DFT results

Sr3Mg4ON4 (space group C2/m) by DD-r2SCANH with spin-orbit coupling -> DD-r²SCANH direct–fundamental gap difference Eg,dir − Eg 0.00 eV
orthorhombic CaHfO3 (space group Pnma) by DD-r2SCANH with spin-orbit coupling -> DD-r²SCANH direct–fundamental gap difference Eg,dir − Eg 0.00 eV
H8 K2 Zn3 (space group P4bm) by DD-r2SCANH with spin-orbit coupling -> DD-r²SCANH direct–fundamental gap difference Eg,dir − Eg 0.18 eV
Fr1 Pa1 S3 (space group Pm3̄m) by DD-r2SCANH with spin-orbit coupling -> DD-r²SCANH direct–fundamental gap difference Eg,dir − Eg 0.00 eV
Ge2 O9 Ti1 Zn3 (space group P3̄) by DD-r2SCANH with spin-orbit coupling -> DD-r²SCANH direct–fundamental gap difference Eg,dir − Eg 0.08 eV
delafossite CuGaO₂ (space group R3̄m) by DD-r2SCANH with spin-orbit coupling -> DD-r²SCANH direct–fundamental gap difference Eg,dir − Eg 1.31 eV
Ca2 Mg1 Mo1 O6 (space group P2₁/c) by DD-r2SCANH with spin-orbit coupling -> DD-r²SCANH direct–fundamental gap difference Eg,dir − Eg 0.06 eV
Bi1 K1 O3 (space group R3̄) by DD-r2SCANH with spin-orbit coupling -> DD-r²SCANH direct–fundamental gap difference Eg,dir − Eg 0.08 eV
Cd4 Te5 Zn1 (space group R3m) by DD-r2SCANH with spin-orbit coupling -> DD-r²SCANH direct–fundamental gap difference Eg,dir − Eg 0.00 eV
MgCu2AlSi3AsP8 (space group P-4) by DD-r2SCANH with spin-orbit coupling -> DD-r²SCANH direct–fundamental gap difference Eg,dir − Eg 0.00 eV
Li3SbO4 (space group P2/c) by DD-r2SCANH with spin-orbit coupling -> DD-r²SCANH direct–fundamental gap difference Eg,dir − Eg 0.14 eV
N2 Si1 Zn1 (space group Pca2₁) by DD-r2SCANH with spin-orbit coupling -> DD-r²SCANH direct–fundamental gap difference Eg,dir − Eg 0.33 eV
O3 Rb2 Ti1 (space group C2/m) by DD-r2SCANH with spin-orbit coupling -> DD-r²SCANH direct–fundamental gap difference Eg,dir − Eg 0.14 eV
Ge1 S1 (space group Pmc2₁) by DD-r2SCANH with spin-orbit coupling -> DD-r²SCANH direct–fundamental gap difference Eg,dir − Eg 0.28 eV
Lu2 O7 Si2 (space group P4₃2₁2) by DD-r2SCANH with spin-orbit coupling -> DD-r²SCANH direct–fundamental gap difference Eg,dir − Eg 0.12 eV
In2 S2 Se1 (space group Cm) by DD-r2SCANH with spin-orbit coupling -> DD-r²SCANH direct–fundamental gap difference Eg,dir − Eg 0.37 eV
As1 S2 Sb1 Se1 (space group P2₁/c) by DD-r2SCANH with spin-orbit coupling -> DD-r²SCANH direct–fundamental gap difference Eg,dir − Eg 0.15 eV
Ag1 F4 Li1 (space group Cmc2₁) by DD-r2SCANH with spin-orbit coupling -> DD-r²SCANH direct–fundamental gap difference Eg,dir − Eg 0.18 eV
Ge1 K3 Te3 (space group C2/c) by DD-r2SCANH with spin-orbit coupling -> DD-r²SCANH direct–fundamental gap difference Eg,dir − Eg 0.02 eV
Ca1 Ga1 Ge1 O6 Y1 (space group Pm) by DD-r2SCANH with spin-orbit coupling -> DD-r²SCANH direct–fundamental gap difference Eg,dir − Eg 0.12 eV
Lu8O11 (space group Cc) by DD-r2SCANH with spin-orbit coupling -> DD-r²SCANH direct–fundamental gap difference Eg,dir − Eg 0.03 eV
Ba2 Ga1 O6 Ta1 (space group Fm3̄m) by DD-r2SCANH with spin-orbit coupling -> DD-r²SCANH direct–fundamental gap difference Eg,dir − Eg 0.00 eV
CuAlSi2P4 (space group I-4) by DD-r2SCANH with spin-orbit coupling -> DD-r²SCANH direct–fundamental gap difference Eg,dir − Eg 0.00 eV